Relaxed structures from a DFT study of the Si vacancy on Si-terminated MnP-type PdSi(001)

They can include metastable forms and reference structures, such as a clean host or a free molecule. Learned potentials proposed many of the starting structures, and made any amorphous part.

A slab (Pd36Si41), relaxed in r2SCAN with the first 36 atoms held:
77
Lattice="10.3501 5.5832 0 0 11.1664 0 0 0 24" pbc="T T F"
Si 0.863 4.601 6.5
Si 4.313 4.601 6.5
Si 7.763 4.601 6.5
Si 0.863 10.184 6.5
Si 4.313 10.184 6.5
Si 7.763 10.184 6.5
Pd 2.588 2.808 7.228
Pd 2.588 8.391 7.228
Pd 6.038 8.391 7.228
Pd 9.488 8.391 7.228
Pd 6.038 13.975 7.228
Pd 9.488 13.975 7.228
Pd 2.588 5.6 7.951
Pd 6.038 5.6 7.951
Pd 9.488 5.6 7.951
Pd 2.588 11.183 7.951
Pd 6.038 11.183 7.951
Pd 9.488 11.183 7.951
Si 0.863 1.809 8.679
Si 0.863 7.392 8.679
Si 4.313 7.393 8.679
Si 7.763 7.393 8.679
Si 4.313 12.976 8.679
Si 7.763 12.976 8.679
Si 2.588 3.774 9.565
Si 6.038 3.774 9.565
Si 2.588 9.357 9.565
Si 6.038 9.357 9.565
Si 9.488 9.357 9.565
Si 9.488 14.94 9.565
Pd 0.863 5.567 10.294
Pd 4.313 5.567 10.294
Pd 7.763 5.567 10.294
Pd 0.863 11.15 10.294
Pd 4.313 11.15 10.294
Pd 7.763 11.15 10.294
Pd 4.321 8.335 10.939
Pd 0.847 2.746 10.957
Pd 4.311 2.779 11.02
Pd 0.877 8.37 11.022
Pd 7.779 8.366 11.042
Pd 7.775 13.919 10.954
Si 2.616 6.538 11.741
Si 2.567 12.13 11.742
Si 6.054 6.588 11.809
Si 6.063 12.08 11.808
Si 9.459 12.105 11.782
Si 9.449 6.565 11.851
Si 0.791 4.616 12.559
Si 7.827 4.587 12.565
Si 4.34 10.192 12.572
Si 4.359 4.545 12.71
Si 0.845 10.113 12.727
Si 7.729 10.156 12.803
Pd 2.432 2.838 13.275
Pd 2.76 8.384 13.276
Pd 5.949 8.48 13.299
Pd 9.554 8.479 13.346
Pd 6.126 13.928 13.3
Pd 9.428 13.926 13.313
Pd 6.133 5.517 14.023
Pd 9.465 5.509 14.115
Pd 2.523 5.608 14.085
Pd 2.656 11.191 14.072
Pd 9.628 11.272 14.202
Pd 5.791 11.236 14.255
Si 4.269 13.136 14.648
Si 0.94 7.482 14.691
Si 0.815 1.679 14.792
Si 4.442 7.011 14.77
Si 7.744 12.747 14.939
Si 7.767 15.105 15.08
Si 4.46 9.333 15.317
Si 0.585 4.006 15.36
Si 2.951 3.762 15.667
Si 2.111 9.285 15.702
Si 0.637 11.067 16.171

A slab (Pd36Si41), relaxed in r2SCAN with the first 36 atoms held:
77
Lattice="10.3501 5.5832 0 0 11.1664 0 0 0 24" pbc="T T F"
Si 0.863 4.601 6.5
Si 4.313 4.601 6.5
Si 7.763 4.601 6.5
Si 0.863 10.184 6.5
Si 4.313 10.184 6.5
Si 7.763 10.184 6.5
Pd 2.588 2.808 7.228
Pd 2.588 8.391 7.228
Pd 6.038 8.391 7.228
Pd 9.488 8.391 7.228
Pd 6.038 13.975 7.228
Pd 9.488 13.975 7.228
Pd 2.588 5.6 7.951
Pd 6.038 5.6 7.951
Pd 9.488 5.6 7.951
Pd 2.588 11.183 7.951
Pd 6.038 11.183 7.951
Pd 9.488 11.183 7.951
Si 0.863 1.809 8.679
Si 0.863 7.392 8.679
Si 4.313 7.393 8.679
Si 7.763 7.393 8.679
Si 4.313 12.976 8.679
Si 7.763 12.976 8.679
Si 2.588 3.774 9.565
Si 6.038 3.774 9.565
Si 2.588 9.357 9.565
Si 6.038 9.357 9.565
Si 9.488 9.357 9.565
Si 9.488 14.94 9.565
Pd 0.863 5.567 10.294
Pd 4.313 5.567 10.294
Pd 7.763 5.567 10.294
Pd 0.863 11.15 10.294
Pd 4.313 11.15 10.294
Pd 7.763 11.15 10.294
Pd 0.863 2.772 10.949
Pd 7.77 13.934 10.905
Pd 4.286 2.788 10.997
Pd 4.351 8.345 10.997
Pd 7.729 8.349 10.978
Pd 0.89 8.36 11
Si 9.467 12.12 11.726
Si 6.029 6.519 11.834
Si 9.504 6.48 11.758
Si 2.6 6.561 11.799
Si 2.586 12.145 11.795
Si 6.038 12.141 11.755
Si 0.774 4.634 12.639
Si 7.75 4.624 12.624
Si 4.389 10.183 12.626
Si 0.919 10.101 12.749
Si 7.72 10.142 12.665
Si 4.271 4.556 12.754
Pd 9.51 8.372 13.179
Pd 6.153 14.049 13.166
Pd 9.364 13.987 13.177
Pd 2.463 2.893 13.274
Pd 2.656 8.407 13.342
Pd 6.13 8.338 13.399
Pd 6.116 11.231 14.066
Pd 9.36 11.217 14.109
Pd 6.02 5.523 14.202
Pd 9.463 5.507 14.163
Pd 2.413 5.661 14.173
Pd 2.734 11.24 14.16
Si 0.829 1.592 14.738
Si 0.789 7.449 14.719
Si 4.31 7.18 14.873
Si 7.964 7.363 14.884
Si 7.683 12.995 15.011
Si 4.428 9.544 15.076
Si 3.457 2.073 15.436
Si 5.671 3.171 15.469
Si 9.565 9.196 15.545
Si 9.512 14.552 15.578
Si 1.749 3.689 15.694

A slab (Pd36Si41), relaxed in r2SCAN with the first 36 atoms held:
77
Lattice="10.3501 5.5832 0 0 11.1664 0 0 0 24" pbc="T T F"
Si 0.863 4.601 6.5
Si 4.313 4.601 6.5
Si 7.763 4.601 6.5
Si 0.863 10.184 6.5
Si 4.313 10.184 6.5
Si 7.763 10.184 6.5
Pd 2.588 2.808 7.228
Pd 2.588 8.391 7.228
Pd 6.038 8.391 7.228
Pd 9.488 8.391 7.228
Pd 6.038 13.975 7.228
Pd 9.488 13.975 7.228
Pd 2.588 5.6 7.951
Pd 6.038 5.6 7.951
Pd 9.488 5.6 7.951
Pd 2.588 11.183 7.951
Pd 6.038 11.183 7.951
Pd 9.488 11.183 7.951
Si 0.863 1.809 8.679
Si 0.863 7.392 8.679
Si 4.313 7.393 8.679
Si 7.763 7.393 8.679
Si 4.313 12.976 8.679
Si 7.763 12.976 8.679
Si 2.588 3.774 9.565
Si 6.038 3.774 9.565
Si 2.588 9.357 9.565
Si 6.038 9.357 9.565
Si 9.488 9.357 9.565
Si 9.488 14.94 9.565
Pd 0.863 5.567 10.294
Pd 4.313 5.567 10.294
Pd 7.763 5.567 10.294
Pd 0.863 11.15 10.294
Pd 4.313 11.15 10.294
Pd 7.763 11.15 10.294
Pd 4.324 8.353 10.944
Pd 7.751 13.936 10.944
Pd 0.863 2.757 10.96
Pd 4.255 2.782 10.993
Pd 0.863 8.367 10.98
Pd 7.82 8.366 10.993
Si 6.016 6.503 11.764
Si 9.488 6.525 11.804
Si 2.601 6.563 11.754
Si 2.587 12.108 11.804
Si 6.059 12.087 11.764
Si 9.475 12.146 11.754
Si 0.862 4.605 12.587
Si 4.194 4.572 12.74
Si 7.691 4.603 12.655
Si 0.863 10.142 12.731
Si 4.384 10.187 12.655
Si 7.881 10.155 12.739
Pd 6.038 8.405 13.168
Pd 2.675 8.462 13.214
Pd 6.037 13.988 13.168
Pd 9.4 14.045 13.214
Pd 2.5 2.792 13.335
Pd 9.575 8.375 13.335
Pd 2.398 5.7 14.118
Pd 9.676 11.283 14.117
Pd 5.923 5.571 14.171
Pd 9.379 5.556 14.204
Pd 2.697 11.139 14.204
Pd 6.152 11.154 14.171
Si 7.763 7.349 14.735
Si 4.312 12.932 14.735
Si 0.863 1.509 14.923
Si 0.862 7.637 14.863
Si 4.501 7.469 14.992
Si 7.575 13.053 14.992
Si 0.862 3.876 15.085
Si 5.755 3.461 15.558
Si 2.722 8.973 15.609
Si 6.32 9.045 15.558
Si 9.354 14.557 15.609

A slab (Pd36Si41), relaxed in r2SCAN with the first 36 atoms held:
77
Lattice="10.3501 5.5832 0 0 11.1664 0 0 0 24" pbc="T T F"
Si 0.863 4.601 6.5
Si 4.313 4.601 6.5
Si 7.763 4.601 6.5
Si 0.863 10.184 6.5
Si 4.313 10.184 6.5
Si 7.763 10.184 6.5
Pd 2.588 2.808 7.228
Pd 2.588 8.391 7.228
Pd 6.038 8.391 7.228
Pd 9.488 8.391 7.228
Pd 6.038 13.975 7.228
Pd 9.488 13.975 7.228
Pd 2.588 5.6 7.951
Pd 6.038 5.6 7.951
Pd 9.488 5.6 7.951
Pd 2.588 11.183 7.951
Pd 6.038 11.183 7.951
Pd 9.488 11.183 7.951
Si 0.863 1.809 8.679
Si 0.863 7.392 8.679
Si 4.313 7.393 8.679
Si 7.763 7.393 8.679
Si 4.313 12.976 8.679
Si 7.763 12.976 8.679
Si 2.588 3.774 9.565
Si 6.038 3.774 9.565
Si 2.588 9.357 9.565
Si 6.038 9.357 9.565
Si 9.488 9.357 9.565
Si 9.488 14.94 9.565
Pd 0.863 5.567 10.294
Pd 4.313 5.567 10.294
Pd 7.763 5.567 10.294
Pd 0.863 11.15 10.294
Pd 4.313 11.15 10.294
Pd 7.763 11.15 10.294
Pd 7.746 8.332 10.927
Pd 4.307 8.365 10.944
Pd 0.907 2.794 11.013
Pd 4.296 2.769 10.95
Pd 0.831 8.362 11.006
Pd 7.776 13.941 10.961
Si 6.029 6.526 11.739
Si 6.03 12.073 11.746
Si 9.501 6.508 11.753
Si 2.564 6.587 11.762
Si 9.52 12.08 11.822
Si 2.599 12.185 11.778
Si 7.712 10.13 12.613
Si 4.353 4.605 12.654
Si 7.739 4.603 12.654
Si 4.263 10.168 12.672
Si 0.828 10.12 12.777
Si 0.929 4.448 12.884
Pd 6.028 8.419 13.184
Pd 9.378 8.38 13.18
Pd 6.02 13.973 13.16
Pd 2.628 8.454 13.266
Pd 9.408 13.974 13.306
Pd 2.822 2.818 13.433
Pd 2.711 5.693 13.994
Pd 2.527 11.278 14.021
Pd 9.385 5.639 14.137
Pd 6.03 5.656 14.135
Pd 9.385 11.033 14.187
Pd 5.994 11.09 14.163
Si 0.897 1.863 14.659
Si 7.649 12.82 14.701
Si 4.307 7.326 15.03
Si 7.713 7.495 14.996
Si 4.614 13.001 14.977
Si 2.058 7.776 15.478
Si 10.117 12.911 15.544
Si 6.23 3.629 15.563
Si 9.641 8.91 15.577
Si 5.907 9.019 15.566
Si 8.771 14.848 15.708

A slab (Pd36Si41), relaxed in r2SCAN with the first 36 atoms held:
77
Lattice="10.3501 5.5832 0 0 11.1664 0 0 0 24" pbc="T T F"
Si 0.863 4.601 6.5
Si 4.313 4.601 6.5
Si 7.763 4.601 6.5
Si 0.863 10.184 6.5
Si 4.313 10.184 6.5
Si 7.763 10.184 6.5
Pd 2.588 2.808 7.228
Pd 2.588 8.391 7.228
Pd 6.038 8.391 7.228
Pd 9.488 8.391 7.228
Pd 6.038 13.975 7.228
Pd 9.488 13.975 7.228
Pd 2.588 5.6 7.951
Pd 6.038 5.6 7.951
Pd 9.488 5.6 7.951
Pd 2.588 11.183 7.951
Pd 6.038 11.183 7.951
Pd 9.488 11.183 7.951
Si 0.863 1.809 8.679
Si 0.863 7.392 8.679
Si 4.313 7.393 8.679
Si 7.763 7.393 8.679
Si 4.313 12.976 8.679
Si 7.763 12.976 8.679
Si 2.588 3.774 9.565
Si 6.038 3.774 9.565
Si 2.588 9.357 9.565
Si 6.038 9.357 9.565
Si 9.488 9.357 9.565
Si 9.488 14.94 9.565
Pd 0.863 5.567 10.294
Pd 4.313 5.567 10.294
Pd 7.763 5.567 10.294
Pd 0.863 11.15 10.294
Pd 4.313 11.15 10.294
Pd 7.763 11.15 10.294
Pd 7.783 8.356 10.947
Pd 7.742 13.94 10.947
Pd 0.891 2.781 10.971
Pd 4.284 2.781 10.971
Pd 0.84 8.362 10.966
Pd 4.335 8.362 10.966
Si 2.588 6.599 11.721
Si 6.023 6.518 11.78
Si 9.48 6.508 11.759
Si 2.588 12.118 11.787
Si 6.045 12.091 11.759
Si 9.502 12.101 11.78
Si 0.932 4.565 12.725
Si 4.243 4.565 12.725
Si 7.69 4.609 12.677
Si 0.805 10.164 12.7
Si 4.37 10.163 12.7
Si 7.835 10.192 12.677
Pd 6.132 8.425 13.208
Pd 9.487 8.403 13.18
Pd 2.587 8.513 13.185
Pd 6.038 13.986 13.18
Pd 9.394 14.008 13.208
Pd 2.588 2.743 13.351
Pd 2.588 5.788 14.005
Pd 5.911 5.596 14.178
Pd 9.4 5.587 14.177
Pd 2.588 11.162 14.178
Pd 6.125 11.17 14.177
Pd 9.614 11.179 14.177
Si 0.835 1.728 14.785
Si 4.34 12.894 14.785
Si 0.788 7.501 14.881
Si 4.387 7.501 14.882
Si 7.911 7.493 14.96
Si 7.614 13.077 14.96
Si 5.755 3.473 15.571
Si 2.587 8.989 15.569
Si 6.134 9.071 15.565
Si 9.77 9.056 15.571
Si 9.391 14.655 15.566

A slab (Pd36Si41), relaxed in r2SCAN with the first 36 atoms held:
77
Lattice="10.3501 5.5832 0 0 11.1664 0 0 0 24" pbc="T T F"
Si 0.863 4.601 6.5
Si 4.313 4.601 6.5
Si 7.763 4.601 6.5
Si 0.863 10.184 6.5
Si 4.313 10.184 6.5
Si 7.763 10.184 6.5
Pd 2.588 2.808 7.228
Pd 2.588 8.391 7.228
Pd 6.038 8.391 7.228
Pd 9.488 8.391 7.228
Pd 6.038 13.975 7.228
Pd 9.488 13.975 7.228
Pd 2.588 5.6 7.951
Pd 6.038 5.6 7.951
Pd 9.488 5.6 7.951
Pd 2.588 11.183 7.951
Pd 6.038 11.183 7.951
Pd 9.488 11.183 7.951
Si 0.863 1.809 8.679
Si 0.863 7.392 8.679
Si 4.313 7.393 8.679
Si 7.763 7.393 8.679
Si 4.313 12.976 8.679
Si 7.763 12.976 8.679
Si 2.588 3.774 9.565
Si 6.038 3.774 9.565
Si 2.588 9.357 9.565
Si 6.038 9.357 9.565
Si 9.488 9.357 9.565
Si 9.488 14.94 9.565
Pd 0.863 5.567 10.294
Pd 4.313 5.567 10.294
Pd 7.763 5.567 10.294
Pd 0.863 11.15 10.294
Pd 4.313 11.15 10.294
Pd 7.763 11.15 10.294
Pd 7.787 8.341 10.927
Pd 7.773 13.942 10.906
Pd 0.853 2.784 10.97
Pd 4.302 2.764 10.972
Pd 0.866 8.359 10.997
Pd 4.327 8.375 11.003
Si 9.474 12.137 11.729
Si 6.035 6.493 11.777
Si 9.498 6.497 11.792
Si 2.594 6.599 11.773
Si 6.007 12.043 11.809
Si 2.596 12.152 11.768
Si 7.79 10.178 12.598
Si 4.268 4.546 12.669
Si 0.817 4.641 12.689
Si 7.712 4.63 12.673
Si 0.849 10.094 12.744
Si 4.364 10.088 12.842
Pd 2.539 2.91 13.249
Pd 6.217 8.361 13.206
Pd 9.451 8.414 13.217
Pd 6.139 13.982 13.15
Pd 9.344 14.012 13.194
Pd 2.6 8.381 13.385
Pd 2.554 11.262 14.028
Pd 5.848 5.48 14.142
Pd 2.571 5.674 14.128
Pd 9.391 11.264 14.113
Pd 9.438 5.565 14.204
Pd 6.248 11.076 14.162
Si 0.834 1.713 14.717
Si 0.776 7.421 14.745
Si 4.427 7.419 14.729
Si 7.592 13.028 15.011
Si 8.146 7.522 15.209
Si 5.524 3.231 15.407
Si 3.446 1.93 15.48
Si 6.117 8.888 15.595
Si 9.829 9.289 15.584
Si 9.465 14.51 15.593
Si 1.949 3.763 15.65

A slab (Pd36Si41), relaxed in r2SCAN with the first 36 atoms held:
77
Lattice="10.3501 5.5832 0 0 11.1664 0 0 0 24" pbc="T T F"
Si 0.863 4.601 6.5
Si 4.313 4.601 6.5
Si 7.763 4.601 6.5
Si 0.863 10.184 6.5
Si 4.313 10.184 6.5
Si 7.763 10.184 6.5
Pd 2.588 2.808 7.228
Pd 2.588 8.391 7.228
Pd 6.038 8.391 7.228
Pd 9.488 8.391 7.228
Pd 6.038 13.975 7.228
Pd 9.488 13.975 7.228
Pd 2.588 5.6 7.951
Pd 6.038 5.6 7.951
Pd 9.488 5.6 7.951
Pd 2.588 11.183 7.951
Pd 6.038 11.183 7.951
Pd 9.488 11.183 7.951
Si 0.863 1.809 8.679
Si 0.863 7.392 8.679
Si 4.313 7.393 8.679
Si 7.763 7.393 8.679
Si 4.313 12.976 8.679
Si 7.763 12.976 8.679
Si 2.588 3.774 9.565
Si 6.038 3.774 9.565
Si 2.588 9.357 9.565
Si 6.038 9.357 9.565
Si 9.488 9.357 9.565
Si 9.488 14.94 9.565
Pd 0.863 5.567 10.294
Pd 4.313 5.567 10.294
Pd 7.763 5.567 10.294
Pd 0.863 11.15 10.294
Pd 4.313 11.15 10.294
Pd 7.763 11.15 10.294
Pd 4.287 8.352 10.912
Pd 0.874 2.787 10.981
Pd 4.27 2.768 10.966
Pd 7.778 8.344 10.988
Pd 0.884 8.384 11.001
Pd 7.779 13.924 10.981
Si 6.018 6.497 11.725
Si 6.056 12.074 11.748
Si 9.508 6.545 11.77
Si 2.569 6.587 11.774
Si 2.584 12.161 11.785
Si 9.508 12.16 11.766
Si 7.706 4.553 12.633
Si 4.359 10.192 12.585
Si 4.282 4.557 12.666
Si 0.88 4.584 12.752
Si 7.766 9.969 12.768
Si 0.952 10.197 12.834
Pd 5.858 8.35 13.187
Pd 5.963 13.957 13.197
Pd 2.551 2.885 13.32
Pd 2.719 8.489 13.253
Pd 9.54 14.055 13.294
Pd 9.602 8.324 13.374
Pd 2.666 5.699 14.014
Pd 9.415 11.209 14.012
Pd 6.012 5.59 14.107
Pd 2.91 11.353 14.091
Pd 9.254 5.632 14.164
Pd 6.03 11.068 14.175
Si 7.718 12.879 14.557
Si 0.863 1.35 14.681
Si 7.698 7.507 14.693
Si 4.353 7.294 15.086
Si 4.727 12.9 15.199
Si 2.11 7.895 15.461
Si 6.298 3.582 15.587
Si 6.057 8.972 15.605
Si 10.183 12.925 15.61
Si 8.829 14.865 15.671
Si 2.554 2.417 15.817

A slab (Pd36Si41), relaxed in r2SCAN with the first 36 atoms held:
77
Lattice="10.3501 5.5832 0 0 11.1664 0 0 0 24" pbc="T T F"
Si 0.863 4.601 6.5
Si 4.313 4.601 6.5
Si 7.763 4.601 6.5
Si 0.863 10.184 6.5
Si 4.313 10.184 6.5
Si 7.763 10.184 6.5
Pd 2.588 2.808 7.228
Pd 2.588 8.391 7.228
Pd 6.038 8.391 7.228
Pd 9.488 8.391 7.228
Pd 6.038 13.975 7.228
Pd 9.488 13.975 7.228
Pd 2.588 5.6 7.951
Pd 6.038 5.6 7.951
Pd 9.488 5.6 7.951
Pd 2.588 11.183 7.951
Pd 6.038 11.183 7.951
Pd 9.488 11.183 7.951
Si 0.863 1.809 8.679
Si 0.863 7.392 8.679
Si 4.313 7.393 8.679
Si 7.763 7.393 8.679
Si 4.313 12.976 8.679
Si 7.763 12.976 8.679
Si 2.588 3.774 9.565
Si 6.038 3.774 9.565
Si 2.588 9.357 9.565
Si 6.038 9.357 9.565
Si 9.488 9.357 9.565
Si 9.488 14.94 9.565
Pd 0.863 5.567 10.294
Pd 4.313 5.567 10.294
Pd 7.763 5.567 10.294
Pd 0.863 11.15 10.294
Pd 4.313 11.15 10.294
Pd 7.763 11.15 10.294
Pd 0.869 2.782 10.944
Pd 7.779 8.332 10.927
Pd 4.344 2.779 11.006
Pd 0.879 8.353 10.95
Pd 4.268 8.377 11.013
Pd 7.748 13.941 10.962
Si 9.496 6.526 11.739
Si 9.495 12.073 11.746
Si 6.024 6.507 11.753
Si 2.576 6.602 11.778
Si 6.006 12.08 11.822
Si 2.612 12.17 11.762
Si 7.813 10.129 12.613
Si 0.912 4.584 12.671
Si 7.786 4.603 12.654
Si 0.823 10.188 12.654
Si 4.347 4.537 12.778
Si 4.247 10.031 12.884
Pd 6.147 8.38 13.179
Pd 9.498 8.418 13.184
Pd 9.505 13.973 13.159
Pd 2.547 2.871 13.266
Pd 6.117 13.974 13.307
Pd 2.354 8.402 13.433
Pd 2.646 5.695 14.021
Pd 2.465 11.276 13.994
Pd 6.141 5.639 14.137
Pd 9.495 5.656 14.134
Pd 6.14 11.033 14.187
Pd 9.531 11.09 14.162
Si 4.279 7.445 14.659
Si 7.876 12.82 14.701
Si 0.868 1.741 15.032
Si 0.561 7.416 14.976
Si 7.812 7.494 14.995
Si 3.117 2.193 15.477
Si 5.409 12.911 15.544
Si 5.884 8.91 15.577
Si 9.618 9.018 15.566
Si 9.295 14.795 15.563
Si 6.754 3.682 15.708

A slab (Pd36Si41), relaxed in r2SCAN with the first 36 atoms held:
77
Lattice="10.3501 5.5832 0 0 11.1664 0 0 0 24" pbc="T T F"
Si 0.863 4.601 6.5
Si 4.313 4.601 6.5
Si 7.763 4.601 6.5
Si 0.863 10.184 6.5
Si 4.313 10.184 6.5
Si 7.763 10.184 6.5
Pd 2.588 2.808 7.228
Pd 2.588 8.391 7.228
Pd 6.038 8.391 7.228
Pd 9.488 8.391 7.228
Pd 6.038 13.975 7.228
Pd 9.488 13.975 7.228
Pd 2.588 5.6 7.951
Pd 6.038 5.6 7.951
Pd 9.488 5.6 7.951
Pd 2.588 11.183 7.951
Pd 6.038 11.183 7.951
Pd 9.488 11.183 7.951
Si 0.863 1.809 8.679
Si 0.863 7.392 8.679
Si 4.313 7.393 8.679
Si 7.763 7.393 8.679
Si 4.313 12.976 8.679
Si 7.763 12.976 8.679
Si 2.588 3.774 9.565
Si 6.038 3.774 9.565
Si 2.588 9.357 9.565
Si 6.038 9.357 9.565
Si 9.488 9.357 9.565
Si 9.488 14.94 9.565
Pd 0.863 5.567 10.294
Pd 4.313 5.567 10.294
Pd 7.763 5.567 10.294
Pd 0.863 11.15 10.294
Pd 4.313 11.15 10.294
Pd 7.763 11.15 10.294
Pd 7.784 8.357 10.948
Pd 7.743 13.94 10.947
Pd 0.89 2.781 10.97
Pd 4.284 2.781 10.973
Pd 0.839 8.362 10.966
Pd 4.336 8.362 10.966
Si 2.588 6.599 11.721
Si 6.023 6.518 11.78
Si 9.48 6.507 11.76
Si 2.587 12.118 11.787
Si 6.045 12.091 11.759
Si 9.502 12.101 11.78
Si 0.932 4.568 12.723
Si 4.242 4.561 12.727
Si 7.691 4.61 12.676
Si 0.805 10.163 12.701
Si 4.37 10.164 12.7
Si 7.835 10.192 12.678
Pd 6.132 8.425 13.208
Pd 9.491 8.403 13.18
Pd 2.588 8.513 13.185
Pd 6.042 13.986 13.18
Pd 9.393 14.008 13.208
Pd 2.579 2.743 13.351
Pd 2.588 5.788 14.006
Pd 5.912 5.595 14.177
Pd 9.398 5.585 14.177
Pd 2.589 11.162 14.178
Pd 6.125 11.171 14.176
Pd 9.614 11.18 14.178
Si 0.831 1.722 14.788
Si 4.337 12.898 14.781
Si 0.789 7.501 14.883
Si 4.39 7.5 14.884
Si 7.911 7.492 14.957
Si 7.615 13.076 14.962
Si 5.755 3.472 15.57
Si 2.591 8.987 15.569
Si 6.136 9.073 15.566
Si 9.771 9.058 15.571
Si 9.392 14.652 15.566

A slab (Pd36Si41), relaxed in r2SCAN with the first 36 atoms held:
77
Lattice="10.3501 5.5832 0 0 11.1664 0 0 0 24" pbc="T T F"
Si 0.863 4.601 6.5
Si 4.313 4.601 6.5
Si 7.763 4.601 6.5
Si 0.863 10.184 6.5
Si 4.313 10.184 6.5
Si 7.763 10.184 6.5
Pd 2.588 2.808 7.228
Pd 2.588 8.391 7.228
Pd 6.038 8.391 7.228
Pd 9.488 8.391 7.228
Pd 6.038 13.975 7.228
Pd 9.488 13.975 7.228
Pd 2.588 5.6 7.951
Pd 6.038 5.6 7.951
Pd 9.488 5.6 7.951
Pd 2.588 11.183 7.951
Pd 6.038 11.183 7.951
Pd 9.488 11.183 7.951
Si 0.863 1.809 8.679
Si 0.863 7.392 8.679
Si 4.313 7.393 8.679
Si 7.763 7.393 8.679
Si 4.313 12.976 8.679
Si 7.763 12.976 8.679
Si 2.588 3.774 9.565
Si 6.038 3.774 9.565
Si 2.588 9.357 9.565
Si 6.038 9.357 9.565
Si 9.488 9.357 9.565
Si 9.488 14.94 9.565
Pd 0.863 5.567 10.294
Pd 4.313 5.567 10.294
Pd 7.763 5.567 10.294
Pd 0.863 11.15 10.294
Pd 4.313 11.15 10.294
Pd 7.763 11.15 10.294
Pd 4.292 2.773 10.947
Pd 4.333 8.357 10.947
Pd 0.834 2.781 10.971
Pd 0.886 8.362 10.966
Pd 7.791 8.364 10.971
Pd 7.739 13.945 10.966
Si 9.488 12.183 11.721
Si 2.573 6.518 11.78
Si 6.03 6.507 11.759
Si 9.488 6.535 11.787
Si 2.595 12.091 11.759
Si 6.052 12.101 11.78
Si 0.792 4.564 12.725
Si 4.24 4.61 12.677
Si 7.705 4.58 12.701
Si 7.832 10.148 12.725
Si 0.92 10.164 12.7
Si 4.385 10.193 12.677
Pd 2.588 2.82 13.181
Pd 2.683 8.425 13.208
Pd 6.037 8.403 13.18
Pd 5.942 14.008 13.208
Pd 9.488 14.097 13.186
Pd 9.487 8.326 13.35
Pd 9.487 11.371 14.005
Pd 2.46 5.596 14.178
Pd 5.95 5.587 14.177
Pd 9.487 5.579 14.178
Pd 2.676 11.17 14.177
Pd 6.165 11.18 14.178
Si 0.89 1.727 14.784
Si 7.735 7.31 14.785
Si 0.938 7.501 14.882
Si 7.687 13.085 14.882
Si 4.461 7.493 14.959
Si 4.164 13.076 14.96
Si 2.304 3.473 15.571
Si 5.941 3.488 15.565
Si 2.684 9.071 15.566
Si 6.321 9.056 15.57
Si 9.488 14.57 15.57

A slab (Pd36Si41), relaxed in r2SCAN with the first 36 atoms held:
77
Lattice="10.3501 5.5832 0 0 11.1664 0 0 0 24" pbc="T T F"
Si 0.863 4.601 6.5
Si 4.313 4.601 6.5
Si 7.763 4.601 6.5
Si 0.863 10.184 6.5
Si 4.313 10.184 6.5
Si 7.763 10.184 6.5
Pd 2.588 2.808 7.228
Pd 2.588 8.391 7.228
Pd 6.038 8.391 7.228
Pd 9.488 8.391 7.228
Pd 6.038 13.975 7.228
Pd 9.488 13.975 7.228
Pd 2.588 5.6 7.951
Pd 6.038 5.6 7.951
Pd 9.488 5.6 7.951
Pd 2.588 11.183 7.951
Pd 6.038 11.183 7.951
Pd 9.488 11.183 7.951
Si 0.863 1.809 8.679
Si 0.863 7.392 8.679
Si 4.313 7.393 8.679
Si 7.763 7.393 8.679
Si 4.313 12.976 8.679
Si 7.763 12.976 8.679
Si 2.588 3.774 9.565
Si 6.038 3.774 9.565
Si 2.588 9.357 9.565
Si 6.038 9.357 9.565
Si 9.488 9.357 9.565
Si 9.488 14.94 9.565
Pd 0.863 5.567 10.294
Pd 4.313 5.567 10.294
Pd 7.763 5.567 10.294
Pd 0.863 11.15 10.294
Pd 4.313 11.15 10.294
Pd 7.763 11.15 10.294
Pd 7.815 8.343 10.946
Pd 7.778 13.936 10.93
Pd 0.853 2.791 10.997
Pd 4.289 2.76 10.963
Pd 0.85 8.365 10.987
Pd 4.287 8.353 11.007
Si 6.038 6.523 11.739
Si 2.588 12.174 11.748
Si 9.493 6.531 11.793
Si 2.57 6.6 11.791
Si 6.018 12.026 11.759
Si 9.488 12.126 11.759
Si 7.684 4.609 12.646
Si 7.762 10.179 12.602
Si 4.345 4.505 12.652
Si 0.837 10.204 12.741
Si 0.88 4.606 12.788
Si 4.334 10.013 12.799
Pd 6.098 13.933 13.141
Pd 6.21 8.376 13.202
Pd 9.41 14.056 13.205
Pd 2.582 2.816 13.341
Pd 9.47 8.408 13.292
Pd 2.432 8.389 13.431
Pd 2.678 11.283 14.01
Pd 5.908 5.589 14.119
Pd 2.838 5.665 14.068
Pd 9.29 11.29 14.08
Pd 9.337 5.61 14.18
Pd 6.083 11.116 14.178
Si 0.845 1.587 14.75
Si 4.364 7.531 14.669
Si 4.418 12.937 14.75
Si 7.658 13.063 14.916
Si 0.689 7.52 14.966
Si 7.929 7.594 15.108
Si 5.81 3.521 15.529
Si 0.945 5.212 15.472
Si 5.982 8.996 15.606
Si 9.393 14.739 15.594
Si 9.952 8.842 15.779
